Calculations on Rb6AgF8 (space group P-1) with r2SCAN shifted to the HSE06 gap yield a direct-transition absorption onset at α = 1 × 10⁴ cm⁻¹ of 3.76 eV, a calculated E_onset − E_g of 0.86 eV, a direct-transition absorption onset at α = 10 × 10⁴ cm⁻¹ of 4.99 eV, a direct optical absorption coefficient α at λ = 589 nm of 0.00 per μm and an ideal solar cell efficiency for a 0.5 μm thick absorber with direct absorption only of 0.2 %.

Calculations on In4LaY3 (space group Pmma) with DFT (r2SCAN) yield a product of resistivity and electron mean free path along the least favourable axis of 36.9 ×10⁻¹⁶ Ω m² and a transport spin polarization P_t of -7 %.

With r2SCAN shifted to the HSE06 gap, we obtain for O6PbTiW (space group P-31c) a long-wavelength limit of the optical refractive index n_∞ of 2.29, a high-frequency dielectric constant of 5.26, an index of refraction at 589 nm of 2.39, a static electronic birefringence of 0.035, a birefringence at 589 nm of 0.031 and an Abbe's number of 17.

Calculations on Ba2BiCuS5 (space group Cmc21) with hybrid DFT (HSE06) yield a calculated smallest valence-to-conduction band separation at the same k-point of 0.49 eV.

With DFT (r2SCAN), we obtain for CoIn2Zr6 (space group P-62m) a partial DOS of Zr 4d states at E_F per eV and Zr atom of 0.95, a partial DOS of Co 3d states at E_F per eV and Co atom of 0.49, a partial DOS of In 5s states at E_F per eV and In atom of 0.026 and a partial DOS of In 5p states at E_F per eV and In atom of 0.32.

Calculations on Rb2ReS4 (space group Pnma) with r2SCAN+rVV10 yield a DOS at the Fermi level (SOC included) of 0.44 per eV per atom.

With DFT (r2SCAN), we obtain for Au3LaZn2 (space group Cmcm) a shear elastic modulus of 15.4 GPa, a Young's modulus E of 43.5 GPa, a Poisson's coefficient ν of 0.41, a volumetric mass density of 11.8 g/cc, a B of 83.2 GPa and a universal anisotropic index of 2.3.

With r2SCAN+rVV10, we obtain for Se5Sr6Te (space group C2/m) a n(Te 5s) per atom summed over filled states of 1.8, a VBM-referenced center of mass of the occupied Te 5s partial DOS of -9.48 eV, a n(Te 5p) per atom summed over filled states of 5.5, a VBM-referenced center of mass of the occupied Te 5p partial DOS of -0.99 eV, a n(Se 4p) per atom summed over filled states of 5.5 and a VBM-referenced center of mass of the occupied Se 4p partial DOS of -1.33 eV.

Calculations on Cd4Se6Si (space group Cc) with r2SCAN+rVV10 yield a hole mass 4° off the a-axis of 0.76 m_0, a hole eff. mass (b direction) of 1.1 m_0 and a hole effective mass at 4° from the normal to the ab plane of 2.6 m_0.

With r2SCAN+rVV10, we obtain for Ba6As2NS (space group P21/c) a V_zz at the As nucleus of -3.03 ×10²¹ V/m², an As-site field-gradient asymmetry parameter of 0.69, a magnitude of e²qQ/h at the As site of 22.8 MHz, a highest ν_NQR(As) of 12.3 MHz, a V_zz at the N nucleus of 0.90 ×10²¹ V/m² and a N-site field-gradient asymmetry parameter of 0.88.

With DFT (r2SCAN), we obtain for GaNbZr2 (space group P4/mmm) a V_zz at the Zr nucleus of 3.67 ×10²¹ V/m², a Zr-site field-gradient asymmetry parameter of 0.00, a magnitude of e²qQ/h at the Zr site of 15.6 MHz, a highest ν_NQR(Zr) of 4.69 MHz, a V_zz at the Nb nucleus of 5.86 ×10²¹ V/m² and a Nb-site field-gradient asymmetry parameter of 0.00.

With DFT (r2SCAN), we obtain for PdPtZn (space group Pm) an elastic tensor component C11 of 301 GPa, an elastic tensor component C12 of 150 GPa, an elastic tensor component C13 of 130 GPa, an elastic tensor component C22 of 294 GPa, an elastic tensor component C23 of 143 GPa and an elastic tensor component C33 of 314 GPa.

With r2SCAN+rVV10, we obtain for P4O6S (space group P21/c) a splitting of the top two valence bands of 0.00 eV.

Calculations on Ga4Ru2Sc3 (space group C2/m) with DFT (r2SCAN) yield a partial DOS of Sc 3d states at E_F per eV and Sc atom of 0.36, a partial DOS of Ru 4d states at E_F per eV and Ru atom of 0.41, a partial DOS of Ga 4s states at E_F per eV and Ga atom of 0.018 and a partial DOS of Ga 4p states at E_F per eV and Ga atom of 0.19.

Calculations on La2Pd5Sn (space group I4mm) with DFT (r2SCAN) yield a calculated SOC-corrected band gap of 0.00 eV.

Calculations on Cl8H2NpRb (space group P-1) with r2SCAN+rVV10 shifted to the HSE06 gap yield a long-wavelength limit of the optical refractive index n_∞ of 1.73, a high-frequency dielectric constant of 3.01, an index of refraction at 589 nm of 1.79, a static electronic birefringence of 0.060, a birefringence at 589 nm of 0.072 and a direct-transition absorption onset at α = 1 × 10⁴ cm⁻¹ of 3.50 eV.

Calculations on C6H4N2O (space group P21/c) with r2SCAN+rVV10 yield an E_above_hull of 423 meV atom⁻¹, a cohesion energy of 5.16 eV/atom and a volumetric mass density of 1.53 g/cc.

With DFT (r2SCAN), we obtain for CN2O4Pr2Si (space group P-1) an elastic tensor component C24 of 27.1 GPa, an elastic tensor component C25 of 14.6 GPa, an elastic tensor component C26 of 19.6 GPa, an elastic tensor component C34 of 24.4 GPa, an elastic tensor component C35 of 14.9 GPa and an elastic tensor component C36 of -10.6 GPa.

Calculations on Cr14MnV (space group Cmmm) with hybrid DFT (HSE06) yield a calculated band gap E_g of 0.00 eV.

With DFT (r2SCAN), we obtain for Sc6SbSe2S3 (space group C2/m) a DOS at the Fermi level (SOC included) of 0.44 per eV per atom.

With r2SCAN+rVV10, we obtain for GdLiPo2 (space group R-3m) a V_zz at the Li nucleus of 0.00 ×10²¹ V/m², a V_zz at the Gd nucleus of -0.60 ×10²¹ V/m², a Gd-site field-gradient asymmetry parameter of 0.13, a magnitude of e²qQ/h at the Gd site of 18.5 MHz, a highest ν_NQR(Gd) of 9.25 MHz and a V_zz at the Po nucleus of 0.74 ×10²¹ V/m².

Calculations on Ir5Nb (space group Cmmm) with DFT (r2SCAN) (remark: metallic, and in good metals electrons carry most of the heat) yield a bulk/shear modulus ratio of 1.64, a longitudinal wave speed c_L of 5.60 km s⁻¹, a transverse wave speed c_T of 3.25 km s⁻¹, a Debye velocity of 3.60 km s⁻¹, a θ_Debye of 438 K and a κ_L,min of 1.1 W m⁻¹ K⁻¹.

With DFT (r2SCAN), we obtain for Ir3Re (space group P63/mmc) a calculated band gap E_g of 0.00 eV.

Calculations on thallium chromate (Tl2CrO4) (space group C2/m) with DFT (r2SCAN) yield an effective mass of electrons along the crystallographic b axis of 1.1 m_0, an effective electron mass in the a direction of 3.7 m_0 and an effective electron mass along c* of 35 m_0.